DFT results

r2SCAN+rVV10 run on non-crystalline Si₃N₄ with 4.3 surface NH₂ and 4.3 surface NH per square nanometer, HfCl4 adsorbed on a full inhibitor layer of pivalic acid (bound by tBuCOOH + NH2* → C5H9O2* + NH3; 3.4 per nm²), less one molecule per cell,, cell footprint 1.16 nm² (remark: not checked against measurements; one patch of a glass that a learned potential made; the slab has a lower form) finished: ΔE_ads for the molecularly adsorbed state (negative = stable) = -1.39 eV
rev-vdW-DF2//r2SCAN+rVV10 run on hydroxylated m-ZrO₂(1̄11) with 4.5 bridging OH/nm², RuO4 adsorbed, cell footprint 1.33 nm² (remark: not checked against measurements; includes a rearrangement of the surface) finished: ΔE_ads for the molecularly adsorbed state (negative = stable) = -1.08 eV
r2SCAN+rVV10 run on amorphous TiO2 with 4.1 OH per nm², HfCl4 adsorbed on a full inhibitor layer of butanethiol (bound by BuSH + OH* → C4H9S* + H2O; 2.7 per nm²), 1.46 nm² cell (remark: not checked against measurements; one patch of a glass that a learned potential made) finished: ΔE_ads for the molecularly adsorbed state (negative = stable) = -2.03 eV
rev-vdW-DF2//r2SCAN+rVV10 run on amorphous SiO2 with 4.1 OH per nm², C6H6 adsorbed, 1.45 nm² cell (remark: not checked against measurements; one patch of a glass that a learned potential made; the slab has a lower form) finished: ΔE_ads for the molecularly adsorbed state (negative = stable) = -0.61 eV
optB88-vdW//r2SCAN+rVV10 run on bare molybdenum(110), MoO2Cl2 adsorbed on a full inhibitor layer of ethanethiol (bound by EtSH → C2H5S* + ½ H2; 5.9 per nm²), less one molecule per cell,, cell footprint 1.54 nm² (remark: not checked against measurements; it binds more strongly between the inhibitors; the adsorbed precursor is ionized, so this holds only at about one per cell) finished: ΔE_ads for the molecularly adsorbed state (negative = stable) = -1.03 eV
rev-vdW-DF2//r2SCAN+rVV10 run on bare ruthenium(0001), MoO2Cl2 adsorbed on a full inhibitor layer of bis(dimethylamino)dimethylsilane (bound by SiMe2(NMe2)2 → SiC6H17N2* + ½ H2; 1.9 per nm²), cell footprint 1.57 nm² (remark: not checked against measurements; it binds more strongly between the inhibitors; the adsorbed precursor is ionized, so this holds only at about one per cell) finished: ΔE_ads for the molecularly adsorbed state (negative = stable) = -0.83 eV
HSE06-D3(BJ)//r2SCAN+rVV10 run on bare amorphous HfO₂ surface, MoCl5 adsorbed on a full inhibitor layer of butanethiol (bound by BuSH → C4H9S* + H*; 0.8 per nm²), cell footprint 1.19 nm² (remark: not checked against measurements; includes a rearrangement of the surface; one patch of a glass that a learned potential made) finished: ΔE_ads for the molecularly adsorbed state (negative = stable) = -2.94 eV
optB88-vdW//r2SCAN+rVV10 run on hydroxylated (0001) face of hexagonal wurtzite ZnO with OH in bridging positions at 5.6 groups per nm², tetrakis(dimethylamido)hafnium adsorbed, cell footprint 1.08 nm² (remark: not checked against measurements; includes a rearrangement of the surface; the polar slab has an unscreened field) finished: ΔE_ads for the molecularly adsorbed state (negative = stable) = -3.28 eV